DFT results

At the DFT-LDA level, CdZn₅Se₆ (P3m1) shows an elastic stiffness coefficient c33 of 131.1 GPa and an elastic stiffness coefficient c44 of 22.07 GPa.
At the PBE+D3(BJ) level, Hf2SnSe6 (P-3m1) shows an elastic stiffness coefficient c33 of 40.50 GPa and an elastic stiffness coefficient c44 of 11.28 GPa.
According to r2SCAN meta-GGA, Cs₂TaNbO₆ (P4/mmm) has an elastic stiffness coefficient c33 of 365.0 GPa, an elastic stiffness coefficient c44 of 123.3 GPa, a VRH Poisson's ratio of 0.225, a vL (polycrystal) of 6.874 km s⁻¹, a polycrystalline transverse sound velocity of 4.098 km s⁻¹ and a θD from the mean sound velocity of 561.1 K.
At the r2SCAN meta-GGA level, Ga₃PAs₂ (P3m1) shows an elastic stiffness coefficient c33 of 163.7 GPa, an elastic stiffness coefficient c44 of 44.32 GPa, a VRH Poisson's ratio of 0.240, an estimated Vickers hardness (empirical correlation) of 7.529 GPa, a vL (polycrystal) of 5.460 km s⁻¹ and a polycrystalline transverse sound velocity of 3.195 km s⁻¹.
At the DFT (PBEsol) level, NaMgAs (P4/nmm) shows an elastic stiffness coefficient c33 of 66.28 GPa, an elastic stiffness coefficient c44 of 16.02 GPa, a VRH Poisson's ratio of 0.251, a vL (polycrystal) of 4.628 km s⁻¹, a polycrystalline transverse sound velocity of 2.670 km s⁻¹ and a θD from the mean sound velocity of 311.5 K.
According to GFN1-xTB (tight binding), SnSi₁₁ (P4̄m2) has an elastic stiffness coefficient c33 of 124.9 GPa, an elastic stiffness coefficient c44 of 48.39 GPa, a VRH Poisson's ratio of 0.284, an estimated Vickers hardness (empirical correlation) of 6.233 GPa, a vL (polycrystal) of 7.243 km s⁻¹ and a polycrystalline transverse sound velocity of 3.978 km s⁻¹.
According to PBE+D3(BJ), HfO₂ (P3̄m1) has an elastic stiffness coefficient c33 of 33.11 GPa and an elastic stiffness coefficient c44 of 3.62 GPa.
At the DFT (PBE) level, WMoRu₆ (P6̄m2) shows an elastic stiffness coefficient c33 of 585.7 GPa and an elastic stiffness coefficient c44 of 169.6 GPa.
According to DFT (PBE), CaWO4 (I41/amd) has an elastic stiffness coefficient c33 of 131.4 GPa, an elastic stiffness coefficient c44 of 18.45 GPa, a VRH Poisson's ratio of 0.343, a vL (polycrystal) of 4.486 km s⁻¹, a polycrystalline transverse sound velocity of 2.193 km s⁻¹ and a θD from the mean sound velocity of 294.0 K. Experimentally, CaWO4 (I41/a) has a Poisson's ratio of 0.29. Experimentally, CaWO4 (tetragonal, I41/a) has a longitudinal speed of sound of 4.697 km/s (293 K, Hill average of measured adiabatic single-crystal elastic constants), a transverse speed of sound of 2.466 km/s (293 K, Hill average of measured adiabatic single-crystal elastic constants) and a Debye temperature of 348.1 K (295 K, from elastic constants, Hill average of measured adiabatic single-crystal elastic constants).
At the DFT (PBE) level, AgLiO (P4/mmm) shows an elastic stiffness coefficient c33 of 320.4 GPa, an elastic stiffness coefficient c44 of 19.32 GPa, a VRH Poisson's ratio of 0.310, a vL (polycrystal) of 4.559 km s⁻¹, a polycrystalline transverse sound velocity of 2.391 km s⁻¹ and a θD from the mean sound velocity of 344.6 K.
According to DFT (PBEsol), AlNbO₄ (I4̄m2) (in the unit cell of ScNbO₄) has an elastic stiffness coefficient c33 of 155.1 GPa, an elastic stiffness coefficient c44 of 61.43 GPa, a VRH Poisson's ratio of 0.265, a vL (polycrystal) of 6.810 km s⁻¹, a polycrystalline transverse sound velocity of 3.853 km s⁻¹ and a θD from the mean sound velocity of 542.0 K.
According to PBE+D3(BJ), GaTe (P63/mmc) (on the lattice of GaSe) has an elastic stiffness coefficient c33 of 125.6 GPa, an elastic stiffness coefficient c44 of 25.92 GPa and a VRH Poisson's ratio of 0.299.
According to r2SCAN meta-GGA, Sc5InN6 (P4/mmm) has an elastic stiffness coefficient c33 of 357.4 GPa, an elastic stiffness coefficient c44 of 162.0 GPa, a VRH Poisson's ratio of 0.200, a vL (polycrystal) of 8.970 km s⁻¹, a polycrystalline transverse sound velocity of 5.491 km s⁻¹ and a θD from the mean sound velocity of 795.3 K.
At the DFT-LDA level, Ba2ScTaO6 (P4/mmm) shows an elastic stiffness coefficient c33 of 295.1 GPa and an elastic stiffness coefficient c44 of 95.82 GPa.
At the r2SCAN+D3(BJ)-ATM level, Zn₂SSe (P4̄m2) shows an elastic stiffness coefficient c33 of 100.2 GPa, an elastic stiffness coefficient c44 of 45.34 GPa, a VRH Poisson's ratio of 0.306, a vL (polycrystal) of 4.940 km s⁻¹, a polycrystalline transverse sound velocity of 2.610 km s⁻¹ and a θD from the mean sound velocity of 315.5 K.
At the DFT (PBEsol) level, K₂PdC₂ (P3̄m1) shows an elastic stiffness coefficient c33 of 281.8 GPa, an elastic stiffness coefficient c44 of 5.89 GPa and a VRH Poisson's ratio of 0.308.